Calculated properties

Y4Sb3Te (space group Pm-3m) by r2SCAN+rVV10 => free-carrier plasma frequency 3.42 eV, rms band velocity at the Fermi level 7.47 ×10⁵ m/s, interconnect figure of merit ρλ 31.4 ×10⁻¹⁶ Ω m²
Ag5SbS6 (space group C2/m) by r2SCAN => free-carrier plasma frequency 2.13 eV, rms band velocity at the Fermi level 2.69 ×10⁵ m/s, interconnect figure of merit ρλ 31.4 ×10⁻¹⁶ Ω m², smallest principal plasma frequency 1.87 eV, maximum plasma frequency 2.42 eV, ρ × λ (best axis) 25.9 ×10⁻¹⁶ Ω m²
TiV5 (space group C2/m) by r2SCAN => free-carrier plasma frequency 3.32 eV, rms band velocity at the Fermi level 2.71 ×10⁵ m/s, interconnect figure of merit ρλ 13.2 ×10⁻¹⁶ Ω m², smallest principal plasma frequency 3.10 eV, maximum plasma frequency 3.67 eV, ρ × λ (best axis) 11.3 ×10⁻¹⁶ Ω m²
CaRh6SiSb3 (space group P-6m2) by r2SCAN => free-carrier plasma frequency 3.03 eV, rms band velocity at the Fermi level 4.01 ×10⁵ m/s, interconnect figure of merit ρλ 23.4 ×10⁻¹⁶ Ω m², smallest principal plasma frequency 2.78 eV, maximum plasma frequency 3.15 eV, ρ × λ (best axis) 21.6 ×10⁻¹⁶ Ω m²
Sr2NiAl4Ge2 (space group I4/mmm) by r2SCAN => free-carrier plasma frequency 1.75 eV, rms band velocity at the Fermi level 3.66 ×10⁵ m/s, interconnect figure of merit ρλ 66.7 ×10⁻¹⁶ Ω m², smallest principal plasma frequency 1.04 eV, maximum plasma frequency 2.02 eV, ρ × λ (best axis) 52.7 ×10⁻¹⁶ Ω m²
ScAuZn (space group Immm) by r2SCAN => free-carrier plasma frequency 4.68 eV, rms band velocity at the Fermi level 5.98 ×10⁵ m/s, interconnect figure of merit ρλ 14.2 ×10⁻¹⁶ Ω m², smallest principal plasma frequency 4.14 eV, maximum plasma frequency 5.56 eV, ρ × λ (best axis) 10.0 ×10⁻¹⁶ Ω m²
NiRhCu2 (space group C2/m) by r2SCAN => free-carrier plasma frequency 5.79 eV, rms band velocity at the Fermi level 4.23 ×10⁵ m/s, interconnect figure of merit ρλ 7.05 ×10⁻¹⁶ Ω m², smallest principal plasma frequency 4.83 eV, maximum plasma frequency 6.55 eV, ρ × λ (best axis) 5.63 ×10⁻¹⁶ Ω m²
Mg6RuGa2 (space group P-62m) by r2SCAN => free-carrier plasma frequency 4.68 eV, rms band velocity at the Fermi level 7.86 ×10⁵ m/s, interconnect figure of merit ρλ 18.9 ×10⁻¹⁶ Ω m², smallest principal plasma frequency 3.87 eV, maximum plasma frequency 5.98 eV, ρ × λ (best axis) 12.6 ×10⁻¹⁶ Ω m²
Co3Pt (space group C2/m) by r2SCAN => free-carrier plasma frequency 6.38 eV, rms band velocity at the Fermi level 5.10 ×10⁵ m/s, interconnect figure of merit ρλ 7.57 ×10⁻¹⁶ Ω m², smallest principal plasma frequency 6.00 eV, maximum plasma frequency 6.88 eV, ρ × λ (best axis) 5.74 ×10⁻¹⁶ Ω m²
Ca3Zn2P4 (space group C2/m) by r2SCAN => free-carrier plasma frequency 0.74 eV, rms band velocity at the Fermi level 2.67 ×10⁵ m/s, interconnect figure of merit ρλ 261 ×10⁻¹⁶ Ω m², smallest principal plasma frequency 0.29 eV, maximum plasma frequency 0.91 eV, ρ × λ (best axis) 174 ×10⁻¹⁶ Ω m²
Y2Cu2Al (space group Immm) by r2SCAN => free-carrier plasma frequency 4.18 eV, rms band velocity at the Fermi level 4.47 ×10⁵ m/s, interconnect figure of merit ρλ 13.6 ×10⁻¹⁶ Ω m², smallest principal plasma frequency 3.43 eV, maximum plasma frequency 4.79 eV, ρ × λ (best axis) 10.7 ×10⁻¹⁶ Ω m²
La2YRh (space group Cmcm) by r2SCAN => free-carrier plasma frequency 2.70 eV, rms band velocity at the Fermi level 2.98 ×10⁵ m/s, interconnect figure of merit ρλ 21.6 ×10⁻¹⁶ Ω m², smallest principal plasma frequency 2.08 eV, maximum plasma frequency 3.42 eV, ρ × λ (best axis) 14.3 ×10⁻¹⁶ Ω m²
SrPt (space group Pnma) by r2SCAN => free-carrier plasma frequency 0.79 eV, rms band velocity at the Fermi level 2.81 ×10⁵ m/s, interconnect figure of merit ρλ 263 ×10⁻¹⁶ Ω m², smallest principal plasma frequency 0.76 eV, maximum plasma frequency 0.81 eV, ρ × λ (best axis) 208 ×10⁻¹⁶ Ω m²
Mn2RhIr6 (space group C2/m) by r2SCAN => free-carrier plasma frequency 3.09 eV, rms band velocity at the Fermi level 2.40 ×10⁵ m/s, interconnect figure of merit ρλ 13.8 ×10⁻¹⁶ Ω m², smallest principal plasma frequency 2.90 eV, maximum plasma frequency 3.30 eV, ρ × λ (best axis) 12.4 ×10⁻¹⁶ Ω m²
CaY2GaN (space group P4/mmm) by r2SCAN => free-carrier plasma frequency 0.96 eV, rms band velocity at the Fermi level 3.72 ×10⁵ m/s, interconnect figure of merit ρλ 212 ×10⁻¹⁶ Ω m², smallest principal plasma frequency 0.89 eV, maximum plasma frequency 1.10 eV, ρ × λ (best axis) 174 ×10⁻¹⁶ Ω m²
YScInGa (space group F-43m) by r2SCAN => free-carrier plasma frequency 3.92 eV, rms band velocity at the Fermi level 5.42 ×10⁵ m/s, interconnect figure of merit ρλ 20.2 ×10⁻¹⁶ Ω m²
Ba2SrBiO6 (space group P2_1/c) by r2SCAN => free-carrier plasma frequency 0.59 eV, rms band velocity at the Fermi level 0.85 ×10⁵ m/s, interconnect figure of merit ρλ 127 ×10⁻¹⁶ Ω m², smallest principal plasma frequency 0.53 eV, maximum plasma frequency 0.69 eV, ρ × λ (best axis) 100 ×10⁻¹⁶ Ω m²
BaZn3Al4 (space group P4/mmm) by r2SCAN => free-carrier plasma frequency 5.28 eV, rms band velocity at the Fermi level 8.77 ×10⁵ m/s, interconnect figure of merit ρλ 16.4 ×10⁻¹⁶ Ω m², smallest principal plasma frequency 3.00 eV, maximum plasma frequency 6.10 eV, ρ × λ (best axis) 12.5 ×10⁻¹⁶ Ω m²
TiNiGe2 (space group P4/nmm) by r2SCAN => free-carrier plasma frequency 3.81 eV, rms band velocity at the Fermi level 3.54 ×10⁵ m/s, interconnect figure of merit ρλ 13.2 ×10⁻¹⁶ Ω m², smallest principal plasma frequency 3.28 eV, maximum plasma frequency 4.05 eV, ρ × λ (best axis) 11.6 ×10⁻¹⁶ Ω m²
VRhPt (space group C2/m) by r2SCAN => free-carrier plasma frequency 4.10 eV, rms band velocity at the Fermi level 4.03 ×10⁵ m/s, interconnect figure of merit ρλ 12.6 ×10⁻¹⁶ Ω m², smallest principal plasma frequency 1.63 eV, maximum plasma frequency 5.82 eV, ρ × λ (best axis) 6.22 ×10⁻¹⁶ Ω m²
LaIr2SnP (space group P4/nmm) by r2SCAN => free-carrier plasma frequency 3.45 eV, rms band velocity at the Fermi level 5.00 ×10⁵ m/s, interconnect figure of merit ρλ 21.5 ×10⁻¹⁶ Ω m², smallest principal plasma frequency 2.38 eV, maximum plasma frequency 3.88 eV, ρ × λ (best axis) 17.4 ×10⁻¹⁶ Ω m²
LiFe6Ge4 (space group R-3m) by r2SCAN => free-carrier plasma frequency 1.95 eV, rms band velocity at the Fermi level 2.37 ×10⁵ m/s, interconnect figure of merit ρλ 34.5 ×10⁻¹⁶ Ω m², smallest principal plasma frequency 1.08 eV, maximum plasma frequency 2.26 eV, ρ × λ (best axis) 26.9 ×10⁻¹⁶ Ω m²
Ta2Nb3Ru2 (space group C2/m) by r2SCAN => free-carrier plasma frequency 4.65 eV, rms band velocity at the Fermi level 5.25 ×10⁵ m/s, interconnect figure of merit ρλ 13.1 ×10⁻¹⁶ Ω m², smallest principal plasma frequency 4.36 eV, maximum plasma frequency 4.81 eV, ρ × λ (best axis) 12.2 ×10⁻¹⁶ Ω m²
CaMgPtIn (space group Amm2) by r2SCAN => free-carrier plasma frequency 4.01 eV, rms band velocity at the Fermi level 6.31 ×10⁵ m/s, interconnect figure of merit ρλ 20.2 ×10⁻¹⁶ Ω m², smallest principal plasma frequency 3.21 eV, maximum plasma frequency 4.94 eV, ρ × λ (best axis) 12.8 ×10⁻¹⁶ Ω m²
Sm2CoGa8 (space group P4/mmm) by r2SCAN => free-carrier plasma frequency 4.96 eV, rms band velocity at the Fermi level 7.18 ×10⁵ m/s, interconnect figure of merit ρλ 15.2 ×10⁻¹⁶ Ω m², smallest principal plasma frequency 3.19 eV, maximum plasma frequency 5.64 eV, ρ × λ (best axis) 12.0 ×10⁻¹⁶ Ω m²
Sc2MgIr (space group P4/mmm) by r2SCAN => free-carrier plasma frequency 3.83 eV, rms band velocity at the Fermi level 4.16 ×10⁵ m/s, interconnect figure of merit ρλ 14.7 ×10⁻¹⁶ Ω m², smallest principal plasma frequency 2.76 eV, maximum plasma frequency 4.27 eV, ρ × λ (best axis) 12.5 ×10⁻¹⁶ Ω m²
NiRu2 (space group Cmcm) by r2SCAN => free-carrier plasma frequency 4.40 eV, rms band velocity at the Fermi level 2.84 ×10⁵ m/s, interconnect figure of merit ρλ 8.00 ×10⁻¹⁶ Ω m², smallest principal plasma frequency 3.79 eV, maximum plasma frequency 5.25 eV, ρ × λ (best axis) 5.60 ×10⁻¹⁶ Ω m²
Ag14AuGa (space group Amm2) by r2SCAN => free-carrier plasma frequency 6.77 eV, rms band velocity at the Fermi level 10.6 ×10⁵ m/s, interconnect figure of merit ρλ 12.2 ×10⁻¹⁶ Ω m², smallest principal plasma frequency 6.61 eV, maximum plasma frequency 6.86 eV, ρ × λ (best axis) 11.9 ×10⁻¹⁶ Ω m²
Ag2GaS3 (space group Cc) by r2SCAN => free-carrier plasma frequency 2.05 eV, rms band velocity at the Fermi level 2.34 ×10⁵ m/s, interconnect figure of merit ρλ 29.9 ×10⁻¹⁶ Ω m², smallest principal plasma frequency 1.75 eV, maximum plasma frequency 2.42 eV, ρ × λ (best axis) 20.8 ×10⁻¹⁶ Ω m²
MgRh2Sn (space group P4/mmm) by r2SCAN => free-carrier plasma frequency 3.67 eV, rms band velocity at the Fermi level 5.68 ×10⁵ m/s, interconnect figure of merit ρλ 23.9 ×10⁻¹⁶ Ω m², smallest principal plasma frequency 3.25 eV, maximum plasma frequency 4.40 eV, ρ × λ (best axis) 15.6 ×10⁻¹⁶ Ω m²
Ca5Pd2Ag (space group I4/mcm) by r2SCAN => free-carrier plasma frequency 2.82 eV, rms band velocity at the Fermi level 3.57 ×10⁵ m/s, interconnect figure of merit ρλ 24.2 ×10⁻¹⁶ Ω m², smallest principal plasma frequency 2.75 eV, maximum plasma frequency 2.86 eV, ρ × λ (best axis) 24.1 ×10⁻¹⁶ Ω m²
Hf6IrIn2 (space group P-62m) by r2SCAN => free-carrier plasma frequency 3.45 eV, rms band velocity at the Fermi level 3.40 ×10⁵ m/s, interconnect figure of merit ρλ 15.3 ×10⁻¹⁶ Ω m², smallest principal plasma frequency 1.88 eV, maximum plasma frequency 5.35 eV, ρ × λ (best axis) 7.09 ×10⁻¹⁶ Ω m²